Simulation summary

| Compound | System | Functional | Remark | Lower limit of log10 of the uptake rate on NiAl(110) over that on SiO2 (150 °C) | Lower limit of log10 of the uptake rate on NiAl(110) over that on SiO2 (250 °C) | Lower limit of log10 of the uptake rate on NiAl(110) over that on SiO2 (350 °C) | Upper limit of log10 of the uptake rate on NiAl(110) over that on SiO2 (150 °C) | Upper limit of log10 of the uptake rate on NiAl(110) over that on SiO2 (250 °C) | Upper limit of log10 of the uptake rate on NiAl(110) over that on SiO2 (350 °C) |
|---|---|---|---|---|---|---|---|---|---|
| bare NiAl(110) surface versus an amorphous SiO2 surface with 4.1 OH per nm² | initial uptake of HfCl4 with no inhibitor, precursor partial pressure 10 Pa | transition-state theory on rev-vdW-DF2//r2SCAN+rVV10 (no better than guessing on published processes) | this method missed its lab check on sticking probabilities; first steps on ideal surfaces, not a film's selectivity; one patch of a glass that a learned potential made; the limits are for a further step that takes 1 s or no time; the slab has a lower form; this approach missed its lab check on selectivity; uptake on NiAl(110) may be too high | -5.7 | -7.3 | -8.1 | 0.1 | 0.4 | 1.0 |